DFT results

BEEF-vdW predicts that a (0001) film of Mg3Bi2 (about 14 Å thick, with Sb for the outermost Bi) has an ionization energy of 5.44 eV.
TASK predicts that a (100)-oriented slab of BaGaAlTe4 (ca. 8 Å thick, in the ordered crystal's own setting, outermost Te sites occupied by S) has an ionization energy of 5.70 eV.
optB88-vdW predicts that the (100) surface of In4GaP5 (I-4) (9.1 Å film) has an ionization energy of 4.48 eV.
DFT-LDA predicts that the (11-20) facet of rhombohedral Cs3K2AgSb2 (R-3m, #166) (t_film = 9.3 Å) has an ionization energy of 2.79 eV.
GGA-PBEsol gives the (100) surface of Gd2S3-type Sc2O3 (Pnma) (11.2 Å film) an ionization energy of 6.67 eV.
GGA-PBEsol predicts that a (11-20) film of Rb2YScS4 (about 8 Å thick) has an ionization energy of 4.46 eV.
MS0 gives the (11-20) facet of trigonal Cs2NaMnH6 (P-3m1, #164) (t_film = 12.4 Å) an ionization energy of 2.27 eV.
r²SCAN predicts that the (11-20) surface of MgHg2ZnS4 (R3m) (6.0 Å film) has an ionization energy of 6.09 eV.
DFT-LDA predicts that the (010) facet of orthorhombic Cd5S3SeTe (Imm2, #44) (t_film = 6.4 Å) has an ionization energy of 5.40 eV.
vdW-DF2 predicts that the (100) facet of tetragonal Tl2ZnSiTe4 (I-42m, #121) (t_film = 16.7 Å) has an ionization energy of 5.66 eV.
GGA-PBEsol gives the (110) surface of SrY2Te4 (Cmcm) (8.3 Å film) an ionization energy of 5.29 eV.
r²SCAN+SOC gives the (010) facet of monoclinic Sc2Te3 (C2/m, #12) (t_film = 6.1 Å) an ionization energy of 4.96 eV.
HSE gives the (110) facet of tetragonal ZrPbO4 (I41md, #109) (t_film = 7.4 Å) an ionization energy of 8.54 eV.
GGA-PBEsol gives the (100) facet of tetragonal Na4InBr5 (I4/m, #87) (t_film = 9.6 Å) an ionization energy of 4.78 eV.
HSE predicts that the (100) surface of K2CN2 (C2/m) (5.4 Å film) has an ionization energy of 3.19 eV.
DFT-LDA predicts that an ultrathin sheet of triclinic Sb2SeTe2 (P-1, #2) (2-layer) has an ionization energy of 5.16 eV.
r²SCAN gives an ultrathin sheet of RhGaSe3 an ionization energy of 5.81 eV.
r²SCAN+D3(BJ) gives the (100) facet of orthorhombic BaLaNO (Pca21, #29) (t_film = 11.1 Å) an ionization energy of 2.04 eV.
HISS gives the (110) surface of NbWO4 (I41md) (9.8 Å film) an ionization energy of 5.33 eV.
GGA-PBEsol gives the (11-20) facet of rhombohedral Na4CdAs2 (R-3m, #166) (t_film = 7.7 Å) an ionization energy of 3.63 eV.
r²SCAN gives the (110) facet of tetragonal MgZrNi2Bi2 (I-42d, #122) (t_film = 4.4 Å) an ionization energy of 4.00 eV.
GGA-PBEsol gives the (100) facet of tetragonal Sr2Ti2As2OF2 (I4/mmm, #139) (t_film = 8.0 Å) an ionization energy of 2.85 eV.
HSE predicts that the (10-10) facet of hexagonal NaICl2 (P63/mmc, #194) (t_film = 7.6 Å) has an ionization energy of 6.88 eV.
rev-vdW-DF2 gives the (001) facet of tetragonal YScN2 (I41/amd, #141) (t_film = 7.0 Å) an ionization energy of 3.56 eV.